DFT results

triclinic C30H24O4P2 in P-1, #2 | r2SCAN+rVV10 | O 2p electron count per atom (filled states) 4.8 | DOS-weighted average of E − E_VBM over occupied O 2p states -3.20 eV
monoclinic LaU2O7 in P21/m, #11 | r2SCAN+U | hole effective mass along the a axis 1.9 m_e | effective mass of holes in the b direction 3.8 m_e
rhombohedral Sc4RhPdGa2 in R-3m, #166 | DFT (r2SCAN) | cell volume per atom 18.0 Å3/atom
monoclinic AgC4O2Br2 in P21/c, #14 | r2SCAN+rVV10 | Ag 4d electron count per atom (filled states) 9.9 | DOS-weighted average of E − E_VBM over occupied Ag 4d states -2.10 eV | C 2p electron count per atom (filled states) 2.2 | DOS-weighted average of E − E_VBM over occupied C 2p states -5.68 eV | O 2p electron count per atom (filled states) 4.7 | DOS-weighted average of E − E_VBM over occupied O 2p states -4.31 eV
rhombohedral SrYIn4O8 in R3m, #160 | DFT (r2SCAN) | mean Sr Bader volume 18.7 Å3 | mean Y Bader volume 12.5 Å3 | mean In Bader volume 14.4 Å3 | mean O Bader volume 15.3 Å3
orthorhombic Pb15TiO17 in Pmm2, #25 | r2SCAN+rVV10 | ratio of bulk modulus to shear modulus 1.80 | vl 2.72 km/s | transverse elastic wave velocity vt 1.54 km/s | average sound velocity 1.71 km/s | Debye temperature 192 K | lower limit of lattice thermal conductivity 0.46 W m⁻¹ K⁻¹
monoclinic Ca3PdSb3 in C2/m, #12 | r2SCAN+rVV10 | (ρλ)_max (worst transport axis) 73.3 ×10⁻¹⁶ Ω m²
tetragonal MnFe7 in I4/mmm, #139 | DFT (r2SCAN) | interband part of Im ε(ω) at a photon energy of 0.5 eV 90 | interband part of Im ε(ω) at a photon energy of 0.75 eV 28 | interband part of Im ε(ω) at a photon energy of 1 eV 17 | interband part of Im ε(ω) at a photon energy of 1.25 eV 13 | interband part of Im ε(ω) at a photon energy of 1.5 eV 13 | interband part of Im ε(ω) at a photon energy of 2 eV 15